Calculated properties

Compound & System & Theory & Remark & Result \\
\hline
Rh (fcc) sigma-9 (221)[1-10] symmetric tilt boundary containing Ni & most open Rh substitutional site, solute coverage 1/0.87 nm⁻² & DFT (r2SCAN) & this method missed its lab check & segregation energy from a substitutional site in bulk Rh (negative if bound) -0.06 eV \\
Si-decorated coherent Rh(111)/Ru(0001) interface & 1 solute per 0.75 nm², 1:1 surface unit cell match, twist angle 0°, Ru strain -0.6% and -0.6% & DFT (r2SCAN) & not checked against measurements; an idealized interface, with no sites tried inside the Ru & segregation energy from a substitutional site in bulk Rh (negative if bound) (most stable site) 0.05 eV \\